DFT results

When WSeTe in P-6m2, no. 187 is calculated with GW (G₀W₀@PBE), the calculated E_g is 1.02 eV.
We ran PET-OMAD-S (machine-learned potential) on Sn2Si3CGe4 in Imm2 (-1% biaxial strain in the (001) plane) and found that its V/N is 20.9 Å³/atom.
When a two-dimensional crystal of WSSe (-1% in-plane biaxial strain) is calculated with PBE, the lowest optical phonon frequency at Γ (imaginary shown as negative) is 189.9 cm⁻¹.
We ran PBE+U on NiGdErSb2 in P63mc, no. 186 and found that its enthalpy of formation is -0.95 eV/atom.
We ran PBE+rVV10L on Mo4S3Te5 in Pm, no. 6 (-1.5% biaxial strain parallel to (001)) and found that its calculated direct band gap is 0.853 eV.
When Al3ScB2N6 in Cm, no. 8 is calculated with PBEsol, the calculated E_g is 1.52 eV.
We ran r2SCAN on AlTa2Ge in Immm, no. 71 (cell parameters taken from Ta2SiGe) and found that its density of states within about 0.2 eV of the Fermi energy is 0.408 states/eV per atom and its mean Fermi speed is 6.180 10⁵ m/s.
We ran MACE-MPA-0 (machine-learned potential) on Sn2LaLiO6 in Pmm2, no. 25 (remark: without LO-TO splitting) and found that its top zone-centre optical mode is 723 cm⁻¹.
When ReMo3S8 in Imm2, no. 44 (under uniaxial strain of +2.4% in the [100] direction) is calculated with r2SCAN (remark: doubtful), the density of states within about 0.4 eV of the Fermi energy is 0.249 states/eV per atom.
We ran HSE06@PBE on Ag2TeO3 in C2/m, no. 12 (under uniaxial strain of -3% in the [100] direction) and found that its calculated direct band gap is 2.514 eV.
We ran r2SCAN on CdPbSn in Fmmm and found that its V/N is 27.5 Å³/atom.
We ran LDA on BiSb in R3m, no. 160 (under uniaxial strain of +1.5% in the [0001] direction) (remark: without LO-TO splitting) and found that its top zone-centre optical mode is 125 cm⁻¹.
We ran HSE06@PBE on SbB5N6 in Cm, no. 8 and found that its calculated E_g is 3.85 eV.
When GaAl2In3N6 in P31m, no. 157 is calculated with PET-OMat-S (machine-learned potential), the enthalpy of formation is -0.45 eV/atom.
When Mg2GeSnO6 in R3 is calculated with PBEsol, the V/N is 10.5 Å³/atom.
When beta-InI3 (+3% biaxial strain parallel to (001)) is calculated with r2SCAN+D3(BJ), the maximum first-shell bond length around indium is 2.867 Å and the strain perpendicular to the (001) plane is -2.994 %.
We ran PBEsol on SnSc2BaO6 in R32, no. 155 (4 GPa) and found that its V/N is 12.9 Å³/atom.
When In5Ga3S8 in C2 is calculated with AM05, the hole conductivity effective mass (directional harmonic mean) is 0.377 m0.
We ran PBEsol on ZnMgGeO4 in Imma, no. 74 (under uniaxial strain of -1% in the [100] direction) and found that its lattice parameter along the a axis is 5.815 Å, its b is 5.891 Å, its unit-cell edge length c is 8.615 Å, its crystal density is 5.094 g/cc, its mean nearest-neighbour (NN) spacing is 1.935 Å and its minimum distance from O to its nearest neighbors is 1.875 Å.
We ran PBEsol on Zn4SSe2Te in C2/m, no. 12 and found that its enthalpy of formation is -0.38 eV/atom.
We ran SevenNet-l3i5 (machine-learned potential) on Ta2LaAgO7 in P4/mmm, no. 123 and found that its enthalpy of formation is -2.56 eV/atom.
We ran PBEsol on AlTaTiC in P-6m2, no. 187 and found that its enthalpy of formation is -0.71 eV/atom.
When delafossite AlCuO2 in R-3m, no. 166 (+0.8% biaxial strain parallel to (0001)) is calculated with rigid-ion Morse (force field), the strain energy per atom is 1.497 meV atom⁻¹ and the mean in-plane normal stress in the tension-positive convention is 2.995 GPa.
We ran PET-OMat-S (machine-learned potential) on MgY2NiCd in Cmmm and found that its G_VRH is 24.82 GPa, its isotropic Young's modulus in the Voigt–Reuss–Hill (VRH) scheme is 64.92 GPa, its ν_H is 0.308, its polycrystalline longitudinal sound velocity is 4.111 km/s, its S-wave velocity of the polycrystalline material is 2.166 km/s and its θ_D from elastic constants is 252.0 K.
When HfZr3O8 in P-43m, no. 215 is calculated with SevenNet-l3i5 (machine-learned potential), the enthalpy of formation is -3.35 eV/atom.
When ZrGeO4 in Cmmm, no. 65 is calculated with LDA, the S-wave velocity of the polycrystalline material is 4.376 km/s and the θ_D from elastic constants is 657.2 K.
We ran CHGNet 0.3.0 (machine-learned potential) on GeSiO4 in C2, no. 5 (under uniaxial strain of +3% in the [001] direction) and found that its V/N is 16.9 Å³/atom.
When HgZn5S4Se2 in Cm (+1.5% biaxial strain in the (001) plane) is calculated with PBE+D3, the electron band mass is 0.13 m0.
When GaAgO2 in R3m, no. 160 is calculated with LDA, the mean Fermi speed is 1.332 10⁵ m/s.
When AlHfC2 in P4/mmm, no. 123 is calculated with PET-OMAD-S (machine-learned potential), the enthalpy of formation is -0.11 eV/atom.
We ran TPSS on In2GaAl3N6 in Cm (remark: doubtful: it includes the strain energy of another functional's geometry) and found that its enthalpy of formation is -0.75 eV/atom.
We ran PBE on AlGaN2 in P3m1, no. 156 (under uniaxial strain of +3.6% in the [1-100] direction) and found that its strain energy per atom is 13.11 meV atom⁻¹ and its σ (uniaxial, tension positive) is 10.57 GPa.